crystal & case & functional & remark & reaction energy of defect passivation against molecular H2, with the Fermi level half the band gap above the 4H-SiC valence band edge (positive if endothermic, negative if exothermic) [eV] \\
\hline
carbon dangling bond (three silicon neighbors) with added hydrogen near the interface between SiO2 and the polar faces of 4H-SiC & 0.9 Å into the 4H-SiC from interface 2, the C face, (000-1), of 4H-SiC against SiO2 & HSE06 & one site in one model; a lower structure may be missing; this method missed its lab check & -2.16 \\